Crystal	Space group	Case	Method	Remark	Result	experiment
orthorhombic Re2MnB3	Cmcm	-	DFT (PBE)	-	volume 9.6 Å³/atom	-
monoclinic ZrI2Br	C2/m	-	r2SCAN meta-GGA	-	mass density 4.71 g/cm³; signed distance to the hull of all other phases (positive above) 53 meV atom⁻¹; atomisation energy per atom 3.62 eV per atom	-
orthorhombic V2SiO4	Pnma	-	HSE06 hybrid DFT	from a coarse k-mesh	average altermagnetic spin splitting (HSE06) 0.001 eV	-
monoclinic RbAgHfTe3	P2_1/m	-	r2SCAN+rVV10	-	B0 28 GPa	-
Sr3LaCo2Fe2O12	R3	-	r2SCAN+U	-	mass density 6.05 g/cm³; signed distance to the hull of all other phases (positive above) 16 meV atom⁻¹; density of states at the Fermi energy 0.10 per eV per atom	-
CeIr2GaSi	P4/nmm	-	DFT (PBE)	-	ΔHf -0.92 eV per atom	-
Fe2GeS4	I-42m	-	r2SCAN meta-GGA	-	signed distance to the hull of all other phases (positive above) 161 meV atom⁻¹	-
Pr3MgAu5	P63/mcm	-	r2SCAN meta-GGA	-	mass density 11.07 g/cm³; signed distance to the hull of all other phases (positive above) 55 meV atom⁻¹; density of states at the Fermi energy 0.52 per eV per atom	-
orthorhombic Li7Sn2	Cmmm	-	DFT (PBE)	-	magnetic moment per atom 0.00 Bohr magnetons per atom	-
Tl2Hg3S4	P1	-	r2SCAN+rVV10	-	magnetic moment per atom 0.00 Bohr magnetons per atom	-
BaFeO2(OH)	Ima2	-	r2SCAN+rVV10	-	maximum altermagnetic spin splitting 0.17 eV; average AM spin splitting 0.035 eV; energy gain of the most stable altermagnetic configuration over the lowest non-altermagnetic one 80.8 meV per magnetic atom	-
triclinic MoNCl3	P-1	-	r2SCAN+rVV10	-	mass density 2.93 g/cm³; signed distance to the hull of all other phases (positive above) 123 meV atom⁻¹; atomisation energy per atom 3.84 eV per atom	density = 2.93 g/cm³ (X-ray density)
orthorhombic InTaS3I	Pmmn	-	r2SCAN+rVV10	the magnetic order is undecided	magnetic moment per atom 0.00 Bohr magnetons per atom	-
cubic Mo6AlGe	Pm-3	-	DFT (PBE)	-	mass density 9.17 g/cm³; signed distance to the hull of all other phases (positive above) -13 meV atom⁻¹; atomisation energy per atom 5.83 eV per atom; density of states at the Fermi energy 0.53 per eV per atom	-
orthorhombic EuTaO2N	Pmma	-	r2SCAN meta-GGA	-	maximum on-site magnetic moment 6.70 Bohr magnetons; net magnetization 1.24 T; absolute DOS spin polarization at EF 80 %; energy by which FM order is favored over the best competing order 0.0 meV per magnetic atom	-
cubic YbF2	-	no spin	r2SCANh	-	ΔHf -4.11 eV per atom	YbF2 (Fm-3m): formation enthalpy = -1184 kJ/mol (298 K)